[HSE06] Cd₃S₂Te [Cm], neutral missing sulfur atom (v_{S}) (site 1 of 4), cell size N_atoms = 36: average outward displacement of the defect's nearest neighbors = -0.250 angstrom, maximum host-atom displacement = 0.666 angstrom
[r²SCAN+D3(BJ)] SnZr₄Se₅Te₅ [P3m1], neutral missing selenium atom (v_{Se}) (site 1 of 5), cell size N_atoms = 45: average outward displacement of the defect's nearest neighbors = 0.347 angstrom, maximum host-atom displacement = 0.360 angstrom
[HSE06] InBa₃S₄Cl [I4/mcm], neutral missing indium atom (v_{In}), cell size N_atoms = 36: average outward displacement of the defect's nearest neighbors = -0.415 angstrom, maximum host-atom displacement = 0.822 angstrom
[r²SCAN] LiCdBO3 [P-6], neutral Li-on-Cd antisite, 36-atom cell: average outward displacement of the defect's nearest neighbors = -0.044 angstrom, maximum host-atom displacement = 0.118 angstrom
[GGA-PBEsol] La2Cu3AuAs4 [P-4m2], neutral As-on-Cu antisite (4-fold site), 40-atom cell: average outward displacement of the defect's nearest neighbors = 0.282 angstrom, maximum host-atom displacement = 0.290 angstrom
[r²SCAN] Cu₃Au₄ [I4/mmm], neutral gold on the copper site (Au_{Cu}) (13-fold site), cell size N_atoms = 35: average outward displacement of the defect's nearest neighbors = 0.062 angstrom, maximum host-atom displacement = 0.131 angstrom
[r²SCAN+rVV10] Sn3Se4 [R-3m], neutral Se vacancy (6-fold site), 28-atom cell: average outward displacement of the defect's nearest neighbors = -0.104 angstrom, maximum host-atom displacement = 0.218 angstrom
[r²SCAN] L21 AlCu₂Sc, neutral aluminum on the copper site (Al_{Cu}), cell size N_atoms = 32: average outward displacement of the defect's nearest neighbors = 0.065 angstrom, maximum host-atom displacement = 0.072 angstrom
[r²SCAN] Pd₉NbTi₂ [P4/mmm], neutral missing palladium atom (v_{Pd}) (site 4 of 4), cell size N_atoms = 48: average outward displacement of the defect's nearest neighbors = -0.048 angstrom, maximum host-atom displacement = 0.082 angstrom
[r²SCAN] In₆Pt [P4/mmm], neutral missing platinum atom (v_{Pt}), cell size N_atoms = 28: average outward displacement of the defect's nearest neighbors = -0.104 angstrom, maximum host-atom displacement = 0.105 angstrom
[r²SCAN] Cu₂AgPt₉ [P4/mmm], neutral silver on the platinum site (Ag_{Pt}) (site 4 of 4), cell size N_atoms = 48: average outward displacement of the defect's nearest neighbors = 0.016 angstrom, maximum host-atom displacement = 0.038 angstrom
[r²SCAN] ZnCu₄Ca₂Si₃ [P-4m2], neutral missing silicon atom (v_{Si}) (4-fold site), cell size N_atoms = 30: average outward displacement of the defect's nearest neighbors = 0.086 angstrom, maximum host-atom displacement = 0.131 angstrom
[HSE06] NbNaS₆ [Cc], neutral missing sodium atom (v_{Na}), cell size N_atoms = 32: average outward displacement of the defect's nearest neighbors = -0.009 angstrom, maximum host-atom displacement = 0.239 angstrom
[r²SCAN] NbSi₄C₅ [R3m], neutral silicon on the niobium site (Si_{Nb}), cell size N_atoms = 40: average outward displacement of the defect's nearest neighbors = -0.163 angstrom, maximum host-atom displacement = 0.228 angstrom
[GGA-PBEsol] RhIrMnHf [F-43m], neutral hafnium on the rhodium site (Hf_{Rh}), cell size N_atoms = 32: average outward displacement of the defect's nearest neighbors = 0.032 angstrom, maximum host-atom displacement = 0.084 angstrom
[r²SCAN+D3(BJ)] Hf4SSe6Te [Cm], neutral Hf vacancy (next to 2 S, 2 Se and 2 Te), 36-atom cell: average outward displacement of the defect's nearest neighbors = -0.025 angstrom, maximum host-atom displacement = 0.416 angstrom